Computed values

According to r²SCAN+D3(BJ), the (110) surface plane of cadmium germanium nitride (I-42d) (5.2 Å thick) has an ionisation energy of 5.68 eV.

According to AM05, the (100) surface of Cs2VOF5 (I4mm) (9.3 Å film) has a surface energy of 0.13 J/m^2.